Relaxed structures from a DFT study of interstitial O at the Ga core of the 30° Shockley partial in GaAs (F-43m)

They can include metastable forms and reference structures, such as a clean host or a free molecule. Learned potentials proposed many of the starting structures, and made any amorphous part.

The defect in the dipole's cell (As288Ga288O), relaxed in r2SCAN:
577
Lattice="21.4436 -19.6645 0.9696 20.3312 19.6645 -0.8532 0 0 16.0337" pbc="T T T"
As 12.495 9.404 -0.357
Ga 28.724 10.221 -0.281
As 17.198 6.132 -0.183
Ga 26.462 6.932 -0.201
As 19.49 9.393 -0.163
As 26.427 9.385 -0.207
Ga 14.83 10.213 -0.233
Ga 21.806 10.206 -0.157
As 14.854 12.675 -0.205
As 21.92 2.849 -0.068
Ga 17.264 3.681 -0.116
Ga 24.228 3.662 -0.089
As 24.156 6.116 -0.149
Ga 19.519 6.94 -0.15
As 21.805 12.661 -0.122
Ga 17.186 13.488 -0.13
Ga 24.114 13.476 -0.149
As 24.136 15.931 -0.075
As 17.246 15.946 -0.042
Ga 19.578 16.778 -0.018
As 12.969 -0.457 0.143
Ga 15.215 0.413 0.055
Ga 22.045 0.397 0.063
Ga 26.856 -2.859 0.232
Ga 12.987 -2.917 0.288
As 29.295 -6.944 0.403
As 31.657 -3.629 0.373
Ga 10.729 -6.304 0.471
Ga 31.633 -6.101 0.487
As 10.757 -3.895 0.477
As 8.392 -7.009 0.599
Ga 6.098 -2.899 0.721
Ga 34.001 -2.841 0.85
As 6.138 -0.426 0.86
Ga 3.9 0.443 0.967
As 41.211 -0.422 1.104
Ga 38.918 0.414 1.169
As 4.22 2.885 1.204
As 34.198 -0.39 1.258
Ga 6.581 3.687 1.268
As 6.637 6.144 1.369
Ga 34.505 3.764 1.477
As 34.532 6.203 1.529
As 32.205 3.028 1.631
Ga 8.982 6.928 1.558
Ga 11.328 10.25 1.621
As 29.964 -0.533 1.691
As 11.428 2.809 1.683
As 13.691 6.129 1.722
Ga 29.917 6.987 1.685
As 29.895 9.429 1.7
As 9.581 -0.621 1.765
Ga 13.745 3.673 1.798
Ga 27.693 3.662 1.848
As 27.631 6.123 1.791
Ga 16.02 6.944 1.806
As 16.002 9.401 1.785
As 22.963 9.387 1.842
Ga 18.327 10.212 1.838
Ga 25.273 10.198 1.806
As 25.263 12.651 1.836
Ga 32.06 0.618 1.921
As 25.398 2.837 1.914
As 18.438 2.856 1.911
Ga 20.753 3.668 1.923
As 20.683 6.121 1.862
Ga 22.997 6.933 1.853
As 18.339 12.669 1.874
Ga 20.659 13.487 1.893
As 20.708 15.943 1.977
Ga 23.024 16.774 1.958
As 16.28 -0.415 2.114
As 23.258 -0.414 2.063
Ga 11.765 0.396 2.076
Ga 18.579 0.407 2.071
Ga 25.588 0.38 2.085
As 18.726 -16.786 2.211
Ga 21.04 -15.956 2.177
As 21.051 -3.681 2.192
Ga 16.411 -2.867 2.217
Ga 23.366 -2.863 2.2
As 21.105 -13.501 2.252
Ga 16.504 -12.66 2.308
Ga 23.426 -12.684 2.262
As 16.506 -10.212 2.334
As 23.448 -10.229 2.29
Ga 18.815 -9.4 2.29
Ga 25.772 -9.417 2.333
As 25.763 -6.963 2.306
As 18.793 -6.948 2.274
Ga 21.106 -6.133 2.259
As 14.117 -3.703 2.307
As 28.031 -3.695 2.287
Ga 30.358 -2.886 2.275
Ga 14.156 -6.156 2.352
Ga 28.085 -6.145 2.378
Ga 9.556 -3.009 2.408
As 30.449 -10.261 2.485
Ga 11.876 -9.439 2.468
As 11.862 -6.996 2.496
As 32.79 -6.939 2.542
Ga 7.233 -6.2 2.616
As 7.25 -3.756 2.67
Ga 7.492 0.415 2.746
Ga 35.131 -6.155 2.759
As 35.181 -3.694 2.848
Ga 37.533 -2.883 2.938
As 2.83 -0.425 2.975
Ga 0.547 0.422 3.035
As 37.742 -0.422 3.15
Ga 35.462 0.425 3.247
As 7.796 2.827 3.26
As 35.602 2.896 3.462
Ga 10.171 3.586 3.609
As 10.164 6.071 3.595
Ga 33.388 6.996 3.56
O 31.572 0.603 3.718
Ga 31.101 3.802 3.693
As 31.077 6.232 3.681
Ga 12.494 6.928 3.7
As 12.496 9.402 3.651
Ga 28.737 10.225 3.718
As 28.878 2.841 3.828
As 14.929 2.853 3.845
As 17.192 6.124 3.826
Ga 26.471 6.937 3.798
As 19.491 9.393 3.843
As 26.436 9.392 3.797
Ga 14.827 10.218 3.777
Ga 21.809 10.208 3.85
As 14.846 12.682 3.807
Ga 29.461 0.416 3.885
As 21.929 2.85 3.932
Ga 17.257 3.67 3.894
Ga 24.236 3.665 3.906
As 24.164 6.12 3.852
Ga 19.515 6.937 3.857
As 21.817 12.666 3.884
Ga 17.177 13.49 3.879
Ga 24.13 13.486 3.856
As 24.18 15.946 3.93
Ga 22.072 0.397 4.042
As 17.23 15.947 3.97
Ga 19.559 16.776 3.993
As 19.773 -0.416 4.063
As 26.88 -0.346 4.063
Ga 15.059 0.409 4.087
As 22.184 -16.782 4.173
Ga 17.578 -15.953 4.232
Ga 24.513 -15.951 4.185
As 17.581 -3.688 4.217
As 24.559 -3.672 4.22
Ga 19.883 -2.867 4.185
As 12.733 -0.435 4.198
As 17.641 -13.495 4.299
As 24.584 -13.497 4.269
Ga 19.952 -12.677 4.264
Ga 26.917 -12.685 4.333
As 19.969 -10.22 4.292
Ga 22.286 -9.402 4.29
As 15.33 -6.96 4.341
As 22.275 -6.946 4.271
Ga 17.634 -6.138 4.279
Ga 24.598 -6.127 4.295
Ga 12.94 -2.884 4.3
Ga 26.869 -2.789 4.253
As 13.054 -10.235 4.438
As 26.95 -10.224 4.352
Ga 15.353 -9.407 4.351
As 29.294 -6.936 4.411
As 31.632 -3.57 4.408
Ga 29.285 -9.408 4.461
Ga 10.671 -6.141 4.487
Ga 31.621 -6.059 4.503
As 10.637 -3.661 4.5
As 8.384 -6.992 4.604
Ga 6.168 -2.902 4.722
As 6.413 -0.438 4.817
Ga 34.01 -2.849 4.853
Ga 4.087 0.417 4.938
As 41.143 -0.423 5.124
Ga 38.855 0.42 5.195
As 4.249 2.873 5.202
As 34.372 -0.422 5.275
Ga 6.597 3.677 5.261
Ga 32.241 0.672 5.425
As 6.647 6.138 5.366
Ga 34.534 3.789 5.516
As 34.545 6.222 5.552
Ga 8.988 6.929 5.559
Ga 11.328 10.254 5.625
As 11.386 2.785 5.714
As 32.24 3.073 5.721
As 13.679 6.111 5.734
Ga 29.907 6.997 5.698
As 29.891 9.437 5.709
Ga 13.725 3.648 5.815
Ga 27.686 3.651 5.817
As 27.628 6.116 5.79
Ga 16.011 6.934 5.813
As 15.998 9.393 5.79
As 22.962 9.384 5.848
Ga 18.326 10.207 5.843
Ga 25.271 10.193 5.81
As 25.258 12.644 5.848
As 25.387 2.837 5.912
As 18.443 2.856 5.914
Ga 20.757 3.668 5.922
As 20.685 6.121 5.866
Ga 22.998 6.931 5.855
As 18.342 12.665 5.876
Ga 20.662 13.486 5.895
Ga 18.598 0.407 6.038
Ga 25.542 0.374 5.973
As 20.715 15.943 5.972
Ga 23.031 16.781 5.95
As 16.305 -0.421 6.059
As 23.226 -0.419 6.061
As 30.184 -0.416 6.148
As 18.714 -16.783 6.22
Ga 21.032 -15.953 6.186
As 21.047 -3.683 6.203
Ga 16.412 -2.872 6.209
Ga 23.359 -2.867 6.197
As 21.101 -13.498 6.261
Ga 16.515 -12.65 6.323
Ga 23.421 -12.676 6.271
As 16.51 -10.204 6.349
As 23.45 -10.221 6.298
Ga 18.818 -9.396 6.303
Ga 25.776 -9.408 6.343
As 25.773 -6.951 6.316
As 18.792 -6.946 6.288
Ga 14.161 -6.16 6.346
Ga 21.104 -6.134 6.268
As 14.12 -3.708 6.285
As 28.068 -3.669 6.289
Ga 11.625 0.384 6.271
Ga 11.876 -9.443 6.441
As 11.865 -7.002 6.436
Ga 28.098 -6.124 6.388
Ga 30.401 -2.836 6.383
As 30.451 -10.261 6.491
As 32.787 -6.934 6.547
Ga 7.227 -6.213 6.633
Ga 9.522 -3.008 6.625
As 7.224 -3.773 6.715
Ga 35.126 -6.148 6.776
As 35.168 -3.686 6.873
As 2.866 -0.416 6.912
Ga 7.35 0.435 6.947
Ga 37.523 -2.881 6.956
Ga 0.575 0.422 6.989
As 37.718 -0.421 7.204
As 9.515 -0.614 7.255
Ga 35.434 0.443 7.336
As 7.759 2.854 7.288
As 35.617 2.903 7.494
Ga 10.149 3.603 7.631
As 10.156 6.081 7.606
Ga 33.369 7.007 7.576
Ga 31.06 3.789 7.726
As 31.055 6.225 7.698
Ga 12.491 6.931 7.708
As 12.495 9.404 7.656
Ga 28.723 10.221 7.726
As 17.198 6.131 7.831
Ga 26.463 6.927 7.801
As 26.428 9.381 7.802
Ga 14.83 10.213 7.783
As 14.855 12.675 7.809
As 21.919 2.849 7.94
As 14.95 2.851 7.85
As 28.809 2.879 7.852
Ga 17.264 3.68 7.896
Ga 24.227 3.661 7.907
As 24.156 6.116 7.859
Ga 19.519 6.94 7.862
As 19.49 9.394 7.851
Ga 21.807 10.206 7.856
As 21.805 12.661 7.892
Ga 17.187 13.485 7.884
Ga 24.115 13.476 7.864
As 24.136 15.931 7.939
As 26.636 -0.422 8.049
Ga 22.042 0.397 8.045
Ga 28.905 0.428 8.002
As 17.25 15.942 7.969
Ga 19.581 16.777 7.996
As 19.734 -0.414 8.075
Ga 15.214 0.412 8.067
As 22.191 -16.783 8.171
Ga 24.521 -15.955 8.182
As 17.564 -3.682 8.227
As 24.537 -3.688 8.225
Ga 19.87 -2.865 8.192
As 12.968 -0.457 8.157
Ga 17.591 -15.953 8.252
As 17.643 -13.496 8.313
As 24.587 -13.5 8.268
Ga 19.954 -12.678 8.277
Ga 26.922 -12.696 8.334
As 19.97 -10.223 8.302
Ga 22.286 -9.407 8.3
As 22.271 -6.954 8.28
Ga 17.622 -6.135 8.29
Ga 24.59 -6.14 8.303
Ga 12.987 -2.917 8.304
Ga 26.859 -2.865 8.256
As 13.028 -10.21 8.45
As 26.95 -10.233 8.358
Ga 15.339 -9.404 8.362
As 15.314 -6.954 8.353
As 29.292 -6.943 8.421
As 31.652 -3.619 8.444
Ga 29.283 -9.415 8.469
Ga 10.729 -6.305 8.486
Ga 31.625 -6.093 8.526
As 10.756 -3.895 8.493
As 8.391 -7.008 8.61
Ga 6.099 -2.9 8.736
Ga 34.001 -2.812 8.88
As 6.138 -0.426 8.875
Ga 3.9 0.443 8.982
As 41.225 -0.424 9.117
Ga 38.938 0.413 9.182
As 4.22 2.885 9.22
As 34.156 -0.363 9.285
Ga 6.582 3.686 9.284
As 6.637 6.143 9.386
Ga 34.489 3.753 9.526
As 34.527 6.194 9.555
Ga 8.983 6.926 9.575
Ga 11.331 10.241 9.639
As 11.429 2.808 9.7
As 32.189 3.007 9.702
As 13.693 6.126 9.737
Ga 29.894 7.021 9.705
As 29.885 9.455 9.718
As 9.581 -0.621 9.781
Ga 13.747 3.671 9.813
As 27.616 6.14 9.809
Ga 16.021 6.943 9.821
As 16.003 9.399 9.799
Ga 25.271 10.2 9.815
As 25.262 12.652 9.849
As 18.435 2.856 9.924
As 25.375 2.854 9.928
Ga 20.748 3.669 9.931
Ga 27.669 3.684 9.866
As 20.682 6.122 9.875
Ga 22.995 6.934 9.863
As 22.962 9.387 9.856
Ga 18.329 10.21 9.854
As 18.341 12.667 9.889
Ga 20.661 13.485 9.909
As 30.033 -0.418 9.992
Ga 25.485 0.4 10.036
As 20.71 15.941 9.992
Ga 23.026 16.773 9.974
As 16.278 -0.415 10.126
As 23.194 -0.424 10.07
Ga 11.766 0.395 10.092
Ga 18.576 0.408 10.077
As 18.737 -16.788 10.229
Ga 21.047 -15.956 10.194
As 21.04 -3.687 10.207
Ga 16.41 -2.867 10.232
Ga 23.352 -2.873 10.207
As 21.109 -13.501 10.269
Ga 16.499 -12.665 10.33
Ga 23.428 -12.683 10.279
As 23.45 -10.228 10.307
Ga 18.811 -9.404 10.308
As 18.788 -6.952 10.291
As 25.766 -6.959 10.324
Ga 21.1 -6.139 10.274
As 14.117 -3.702 10.323
As 28.046 -3.685 10.306
As 16.502 -10.216 10.352
Ga 25.775 -9.415 10.35
Ga 14.156 -6.154 10.369
Ga 28.092 -6.14 10.398
Ga 9.555 -3.009 10.424
Ga 30.365 -2.831 10.351
Ga 32.159 0.661 10.382
As 30.45 -10.263 10.502
Ga 11.874 -9.433 10.487
As 11.861 -6.992 10.514
As 32.798 -6.95 10.561
Ga 7.232 -6.2 10.629
As 7.249 -3.755 10.685
Ga 35.136 -6.155 10.773
Ga 7.491 0.414 10.763
As 35.193 -3.695 10.859
Ga 37.547 -2.891 10.953
As 2.834 -0.426 10.992
Ga 0.552 0.42 11.053
As 37.784 -0.436 11.162
Ga 35.5 0.368 11.253
As 7.796 2.826 11.277
As 35.618 2.857 11.476
Ga 10.171 3.584 11.626
As 10.165 6.068 11.612
Ga 33.375 6.993 11.578
Ga 31.076 3.852 11.711
As 31.046 6.267 11.699
Ga 12.497 6.921 11.716
As 12.5 9.392 11.666
Ga 28.729 10.238 11.739
As 17.193 6.124 11.843
Ga 26.456 6.955 11.814
As 26.428 9.405 11.814
Ga 14.83 10.214 11.792
As 14.851 12.677 11.82
As 14.93 2.853 11.862
As 21.912 2.854 11.949
As 28.835 2.861 11.854
Ga 17.258 3.669 11.911
Ga 24.213 3.673 11.923
As 24.154 6.127 11.869
Ga 19.517 6.936 11.875
As 19.492 9.392 11.861
Ga 21.81 10.207 11.867
As 21.817 12.665 11.901
Ga 17.182 13.485 11.897
Ga 24.131 13.484 11.873
As 24.18 15.944 11.947
Ga 28.898 0.375 11.987
As 17.237 15.941 11.988
Ga 19.564 16.773 12.01
As 19.748 -0.42 12.079
As 26.611 -0.422 12.073
Ga 15.062 0.41 12.104
Ga 22.034 0.402 12.055
As 22.189 -16.783 12.191
Ga 17.58 -15.961 12.247
Ga 24.516 -15.952 12.202
As 17.575 -3.691 12.234
As 24.526 -3.694 12.237
Ga 19.876 -2.871 12.201
As 12.736 -0.434 12.215
As 17.64 -13.503 12.316
As 24.586 -13.498 12.286
Ga 19.951 -12.682 12.281
Ga 26.917 -12.686 12.35
As 19.965 -10.226 12.309
Ga 22.282 -9.41 12.307
As 22.265 -6.957 12.288
Ga 17.63 -6.142 12.297
Ga 24.586 -6.146 12.313
Ga 12.941 -2.882 12.317
Ga 26.842 -2.865 12.271
As 26.951 -10.225 12.369
Ga 15.348 -9.41 12.368
As 15.326 -6.962 12.358
As 29.298 -6.939 12.428
As 31.66 -3.595 12.42
As 13.048 -10.237 12.455
Ga 29.286 -9.412 12.478
Ga 10.67 -6.136 12.505
Ga 31.629 -6.078 12.52
As 10.637 -3.658 12.517
As 8.38 -6.982 12.623
Ga 6.168 -2.903 12.739
As 6.413 -0.439 12.835
Ga 34.037 -2.85 12.867
Ga 32.247 0.659 12.866
Ga 4.087 0.416 12.957
As 41.153 -0.426 13.143
Ga 38.868 0.416 13.214
As 4.249 2.872 13.221
As 34.368 -0.432 13.281
Ga 6.597 3.675 13.278
As 6.647 6.136 13.383
Ga 34.51 3.758 13.496
As 34.535 6.197 13.559
Ga 8.988 6.925 13.576
Ga 11.332 10.24 13.639
As 11.387 2.785 13.731
As 32.228 2.981 13.652
Ga 29.894 7.019 13.721
As 29.886 9.453 13.73
Ga 13.727 3.647 13.833
Ga 27.66 3.693 13.833
As 13.68 6.11 13.753
As 27.611 6.147 13.809
Ga 16.013 6.933 13.831
As 15.999 9.393 13.808
Ga 25.269 10.196 13.833
As 30.233 -0.36 13.927
As 18.441 2.856 13.935
As 25.367 2.857 13.931
Ga 20.753 3.668 13.948
As 20.684 6.121 13.887
Ga 22.996 6.932 13.878
As 22.961 9.385 13.869
Ga 18.327 10.206 13.862
As 25.256 12.647 13.868
As 18.342 12.664 13.897
Ga 20.663 13.485 13.914
Ga 25.437 0.403 14.046
As 20.715 15.942 13.993
Ga 23.031 16.78 13.969
As 16.304 -0.421 14.081
As 23.16 -0.427 14.082
Ga 18.596 0.407 14.066
As 18.721 -16.786 14.235
Ga 21.036 -15.954 14.203
As 21.035 -3.689 14.222
Ga 16.412 -2.872 14.228
Ga 23.346 -2.876 14.222
As 21.103 -13.499 14.278
Ga 16.504 -12.663 14.334
Ga 23.423 -12.676 14.288
As 23.451 -10.221 14.315
Ga 18.812 -9.403 14.319
As 18.786 -6.952 14.305
As 25.775 -6.949 14.332
Ga 21.098 -6.14 14.287
As 14.119 -3.707 14.302
As 28.071 -3.663 14.304
Ga 30.394 -2.792 14.331
Ga 11.627 0.384 14.289
As 16.503 -10.215 14.365
Ga 25.777 -9.407 14.36
Ga 14.161 -6.159 14.363
Ga 28.105 -6.125 14.403
As 30.452 -10.265 14.508
Ga 11.874 -9.439 14.458
As 11.864 -6.998 14.454
As 32.797 -6.954 14.556
Ga 9.522 -3.007 14.643
Ga 7.226 -6.211 14.655
As 7.224 -3.772 14.734
Ga 35.133 -6.158 14.789
As 35.181 -3.698 14.885
As 2.864 -0.417 14.933
Ga 37.53 -2.882 14.971
Ga 0.573 0.421 15.012
Ga 7.35 0.435 14.964
As 37.713 -0.422 15.214
As 9.516 -0.614 15.273
Ga 35.424 0.44 15.324
As 7.759 2.853 15.306
As 35.611 2.899 15.483
Ga 10.149 3.603 15.649
As 10.156 6.081 15.623
Ga 33.37 7.002 15.579
Ga 31.076 3.76 15.669
As 31.062 6.203 15.686
Ga 12.491 6.931 15.727
Ga 28.884 0.445 15.794
As 28.809 2.892 15.835
As 14.951 2.851 15.87
As 26.625 -0.414 16.028
As 19.736 -0.414 16.106
As 22.191 -16.784 16.191
Ga 24.52 -15.955 16.2
As 17.564 -3.683 16.246
As 24.537 -3.686 16.243
Ga 19.87 -2.865 16.215
Ga 17.587 -15.956 16.259
As 17.641 -13.499 16.325
As 24.587 -13.501 16.286
Ga 19.951 -12.68 16.291
As 19.969 -10.224 16.318
Ga 22.285 -9.408 16.316
As 22.271 -6.954 16.296
Ga 17.621 -6.136 16.308
Ga 24.59 -6.139 16.319
Ga 26.922 -12.697 16.351
As 26.951 -10.233 16.375
Ga 15.338 -9.407 16.377
As 15.313 -6.955 16.369
As 13.028 -10.214 16.462
Ga 29.284 -9.416 16.484
